Calculated properties

When yttrium in copper at 900 K is calculated with r²SCAN, the free energy of solute segregation to grain boundaries is -1.37 eV, the E_seg,min is -1.65 eV and the lattice volume expansion per solute atom is 16.6 Å^3.

When nitrogen in copper at 500 K is calculated with r²SCAN, the free energy of solute segregation to grain boundaries is -0.618 eV, the E_seg,min is -0.872 eV and the lattice volume expansion per solute atom is 9.88 Å^3.

We ran r²SCAN on barium in copper at 900 K and found that its free energy of solute segregation to grain boundaries is -2.22 eV, its E_seg,min is -2.83 eV and its lattice volume expansion per solute atom is 25.4 Å^3.

When tungsten in silver at 750 K is calculated with r²SCAN, the free energy of solute segregation to grain boundaries is -0.023 eV, the E_seg,min is -0.082 eV and the lattice volume expansion per solute atom is -0.340 Å^3.

When hydrogen in copper at 600 K is calculated with r²SCAN, the free energy of solute segregation to grain boundaries is -0.212 eV, the E_seg,min is -0.298 eV and the lattice volume expansion per solute atom is 2.89 Å^3.

We ran r²SCAN on aluminum in copper at 700 K and found that its free energy of solute segregation to grain boundaries is -0.141 eV, its E_seg,min is -0.232 eV and its lattice volume expansion per solute atom is 2.64 Å^3.

When oxygen in silver at 750 K is calculated with r²SCAN, the free energy of solute segregation to grain boundaries is -0.321 eV, the E_seg,min is -0.703 eV and the lattice volume expansion per solute atom is 13.2 Å^3.

When calcium in aluminum at 900 K is calculated with r²SCAN, the free energy of solute segregation to grain boundaries is -1.01 eV, the E_seg,min is -1.44 eV and the lattice volume expansion per solute atom is 17.4 Å^3.